Calculated properties

Task: estimate the r2SCAN+rVV10 on rescaled rev-vdW-DF2 geometries result for the Hf_Rh defect 2.2 Å below the Rh(111) surface (remark: the same calculation in rev-vdW-DF2 missed its lab check on pure metals; the slab may have a lower magnetic state).
Answer: substitution energy of Hf for Rh relative to bulk Hf and bulk Rh -3.20 eV and energy of the impurity at this site relative to the same kind of site 4.3 Å deep (negative means more stable here) -0.63 eV

Q: What does optB88-vdW//rev-vdW-DF2 give for SiH2I2* → SiH2I* + I* on Si-terminated tetragonal MoSi2(112) with 16.9 preadsorbed Si atoms/nm² (surface cell area 1.24 nm²) (remark: the same calculation in rev-vdW-DF2 missed its lab check on clean surfaces' barriers; the layer has a lower arrangement that the search missed; the surface itself rearranges; counts from the reactant's rearranged layer)?
A: The transition-state energy referenced to the vapour-phase reactant is -0.54 eV and the E_TS(covered) − E_TS(clean), both relative to the gas phase is -0.06 eV.

Q: What does r2SCAN give for an O atom (of a hydroxyl; neighbours Zn at 1.96 Å (which has 4 O), In at 2.08 Å (5 O); H at 0.976 Å; 0.98 Å from the defect) at interstitial H (charge -1; as a hydroxyl; nearest metals Zn at 2.4 Å, Zn at 2.4 Å, In at 2.5 Å, In at 2.6 Å and Zn at 3.4 Å) in amorphous In-Zn mixed oxide with a molar In-to-Zn ratio of 1:3 (remark: such values missed their lab check; a learned potential made the glass; it may ionize in a larger cell; metals trap two of the electrons, and in HSE06 such forms are almost never as stable as charge +1; the sign means little, as η is near 1)?
A: The ¹⁷O NMR quadrupolar coupling parameter C_Q is 6.78 MHz and the EFG tensor asymmetry is 0.82.

Task: estimate the HSE06 + Boltzmann transport with a constant mean free path result for B2 TiOs (Pm-3m, cubic) (r2SCAN-relaxed structure) (remark: the same calculation in r2SCAN missed its lab check).
Answer: ordinary Hall coefficient for ω_cτ ≪ 1 at 295 K (R_H < 0 for electrons) 6.61 ×10⁻¹⁰ m³/C

Task: estimate the B2GP-PLYP-D3(BJ)//ωB97X-D3(BJ) result for the gas-phase dissociative electron attachment e⁻ + NEt2 → NEt + C2H5⁻ (parent molecule: diethylaminyl radical) (remark: not checked against measurements).
Answer: thermochemical reaction threshold ΔE(0 K) 3.39 eV

Task: estimate the r2SCAN on r2SCAN+rVV10 geometries result for a C atom (bonded to 3 H and C; 2.3 Å above the adsorbate-free surface's top heavy atom) of intact adsorbed InEt3 on SiO2(101) (α-cristobalite, single SiOH: 4.9 nm⁻²) (areal coverage of 0.61 per square nanometer).
Answer: Bader charge on C in the ground state 0.01 e, final-state Bader charge of C, including the core-hole charge -1.09 e and change in adsorbate Bader electron population from the ground state to the core-hole state (overestimates electron transfer) 0.05

Task: estimate the r2SCAN molecular dynamics result for the recoil ejection of H from the surface of β-Si3N4(10-10) with surface densities of 4.5 nm⁻² for NH2 and 4.5 nm⁻² for NH (5.526 eV H recoil perpendicular to and away from the surface, outermost site, 1 H–N surface bond, cell area 1.32 nm², 0 K, one run).
Answer: force on H at 1.73 fs (positive back toward the surface) 4.82 eV/Å, force on H at 4 fs (positive back toward the surface) 4.47 eV/Å, force on H at 8.28 fs (positive back toward the surface) 0.83 eV/Å, force on H at 15.24 fs (positive back toward the surface) -0.04 eV/Å, force on H at 22.51 fs (positive back toward the surface) 0.00 eV/Å and force on H at 29.81 fs (positive back toward the surface) 0.01 eV/Å

Task: estimate the r2SCAN result for NiAl (Pm-3m, cubic) (under [111] uniaxial tensile stress) (remark: past the first instability in r2SCAN).
Answer: shortest Ni–Al bond length at peak stress among bonds present in the unstrained crystal 2.45 angstrom, max. Ni-Al interatomic distance at max. stress (zero-strain neighbor list) 3.10 angstrom, shortest interatomic distance d(Ni–Ni) at the highest stress for pairs that were neighbours before straining 3.03 angstrom, longest Ni–Ni bond length at peak stress (bonds as defined in the unstrained crystal) 3.03 angstrom, shortest interatomic distance d(Al–Al) at the highest stress for pairs that were neighbours before straining 3.03 angstrom and longest Al–Al bond length at peak stress (bonds as defined in the unstrained crystal) 3.03 angstrom

Q: What does scalar-relativistic r2SCAN give for an isolated neutral He–Sb atom pair (most stable electronic state found within the spin-unrestricted approach)?
A: The number of excess majority-spin electrons at a distance of 2.4 Å is 3, the number of excess majority-spin electrons at a distance of 2.6 Å is 3, the number of excess majority-spin electrons at a distance of 2.8 Å is 3, the number of excess majority-spin electrons at a distance of 3 Å is 3 and the number of excess majority-spin electrons at a distance of 3.25 Å is 3.

Q: What does optB88-vdW//rev-vdW-DF2 give for CH2CH* dissociation into CH2C* and H* on the Si-terminated C49-TiSi2(021) surface (a < c < b) (remark: the same calculation in rev-vdW-DF2 missed its lab check)?
A: The E_a from the adsorbed reactant is 0.78 eV.

Task: estimate the PBE0-D3(BJ) on r2SCAN+rVV10 geometries result for the reaction Ca-O + H2O → Ca-OH + H-O of one molecule with one Ca-O bond in CaMgSi2O6 (amorphous) (at one 2.36 Å bond picked as typical, with the attacked Ca bonded to 6 O, and the leaving O to 1 Si, 1 Mg and 1 Ca at angles of 104° and 129° to the bond) (remark: a learned potential made the glass).
Answer: calculated supercell bandgap at the Γ point prior to insertion of the molecule 6.39 eV and calculated band gap E_g of the simulation cell (Γ point, pre-reactive complex) 6.49 eV

Task: estimate the r2SCAN result for an O atom (bonded to 2 In, 1 Ga and 1 Zn; 3.95 Å from the defect) at an O vacancy holding two H (charge 0; as two H on metals; the missing O was bonded to 3 Zn; nearest metals Zn at 1.6 Å, Zn at 2.1 Å, Zn at 2.3 Å, Zn at 3.1 Å and In at 3.7 Å) in amorphous InGaZnO4 (cooled at 270 K/ps) (remark: not checked against measurements; a learned potential made the glass; with the core hole its sign may differ).
Answer: initial-state O 1s binding energy relative to the average for oxygen in the defect-free film 0.40 eV and initial-state O 1s core-level binding energy shift relative to the same atom in the defect-free structure 0.05 eV

Task: estimate the ωB97X-D3(BJ) result for the product complex of the gas-phase protolysis Cu(iPr-amd) + CH3OH → Cu(CH3O) + HiPr-amd (singlet; HiPr-amd: N,N'-diisopropylacetamidine, iPr-amd: N,N'-diisopropylacetamidinate).
Answer: molar entropy at 298 K and 1 bar referenced to the isolated reactants -154.6 J/(mol K) and total Hirshfeld charge of the reactant 1 fragment 0.37 e

Q: What does HSE06-D3(BJ)//r2SCAN+rVV10 with a CCSD(T) cluster correction give for the etch step (*Si)2GeCl2 + Cl2(g) → (*Si)GeCl3 + *SiCl (Cl2 breaking the Ge-Si back bond; once the site has reacted with 1 Cl2) on Si0.5Ge0.5(100)-(2×1) with its dimer atoms each bearing one Cl (reactant-state bonds at one Ge centre: r(Ge–Cl) = 2.14/2.24 Å, r(Ge–Si) = 2.37/2.46 Å, cell area = 1.22 nm²) (remark: r2SCAN+rVV10 missed its lab check on barriers; a lower path may exist; includes the strain of a crowded layer; one random arrangement of the alloy)?
A: The activation energy from the adsorbed state is 0.93 eV, the transition-state energy vs. reactants at infinite separation is 0.72 eV, the E_a,rev is 3.10 eV and the effective barrier, defined as the largest rise from any state to a later state is 0.93 eV.

Task: estimate the PBEsol result for Co on Al's site in Ru2Al3 (I4/mmm) (the 4e Al site) (remark: not checked against measurements).
Answer: formation energy above that of the most favorable Co site, at the Ru-rich extreme where the formation energy of a native defect falls to zero 0.00 eV, formation energy above that of the most favorable Co site, at the Al-rich extreme where the formation energy of a native defect falls to zero 2.84 eV and ΔE_f relative to the most stable Co site (midpoint chemical potentials) 1.02 eV

Task: estimate the r2SCAN result for an In atom (bonded to 5 O; 3.27 Å from the defect) at an O vacancy holding one H (charge +1; as H on metal; the missing O was bonded to 1 In, 1 Ga and 1 Zn; nearest metals Ga at 2.0 Å, Zn at 2.0 Å, In at 2.2 Å, In at 3.2 Å and In at 3.3 Å) in amorphous multicomponent oxide with In, Ga and Zn cations in a mole ratio of 4:2:3 (remark: such values missed their lab check, which had only other elements; a learned potential made the glass; includes a lasting rearrangement of the glass).
Answer: quadrupole coupling constant C_Q of ¹¹⁵In -208 MHz and EFG tensor asymmetry 0.87